Computed values

DFT (PBEsol) predicts that a (100)-oriented Sn3Mg4 surface in Immm, #71 (film thickness 6.5 Å) has a density of electronic states g(E) within roughly 0.2 eV on either side of the Fermi level of 0.443 states/eV per atom. HSE12 gives a (11-20)-oriented Y3AsS2 surface in P-3m1, #164 (film thickness 9.8 Å) (remark: doubtful: it includes the strain energy of another functional's geometry) a surface energy of 1.22 J/m². OFR2 gives Al2TiSr3O9 in P-3m1, #164 (remark: doubtful: the average over energy may be far from the value at the Fermi level itself, and can even change the other way) a density of electronic states g(E) within roughly 0.4 eV on either side of the Fermi level of 0.552 states/eV per atom. HSE06 hybrid DFT predicts that a (110)-oriented Ni4TiMg3 surface in P4/mmm, #123 (film thickness 4.2 Å) has a computed VBM–CBM gap of 0.00 eV. DFT (PBEsol) gives Pt3Hf2Mg2 in R-3m, #166 an atomic volume of 18.7 Å³/atom. optPBE-vdW predicts that a Si substitutional on C (site 1 of 3) in TiHf5C3N3 in P3m1, #156 (1 out of 9) has a density of electronic states g(E) within roughly 0.4 eV on either side of the Fermi level of 0.268 states/eV per atom. r2SCAN+D3(BJ) gives an ultrathin sheet of ordered Hf0.6Zr0.4S0.8Se1.2 in Cm, #8 (2 monolayers) a cleavage energy of 0.36 J/m². HSE06 hybrid DFT predicts that a W substitutional on Sn in A15 SnMo3 (1 out of 8) has a density of electronic states g(E) within roughly 0.4 eV on either side of the Fermi level of 0.503 states/eV per atom.